First-principles data

At the DFT-HSE06 level, the (110) surface plane of Ag1 Cu2 Mg3 (P4/mmm, tetragonal) (8.8 Å slab) (remark: doubtful) shows a D(E) averaged from about 0.2 eV below to about 0.2 eV above EF of 0.335 states/eV per atom.
At the DFT-HSE06 level, a (110)-cut slab of Nb1 Ni2 Sn1 (thickness ~11 Å, Al replacing the outermost Sn atoms) shows a D(E) averaged from about 0.2 eV below to about 0.2 eV above EF of 0.418 states/eV per atom.
At the r²SCAN+D3(BJ)+SOC level, the (100) surface plane of Ge1 Hf1 Ir1 (Pnma, orthorhombic) (12.9 Å slab) shows a D(E) averaged from about 0.2 eV below to about 0.2 eV above EF of 0.350 states/eV per atom.
According to DFT-PBEsol, the (110) surface plane of Au1 Cu1 (Pm3̄m, cubic) (8.6 Å slab) (remark: doubtful) has a D(E) averaged from about 0.2 eV below to about 0.2 eV above EF of 0.289 states/eV per atom.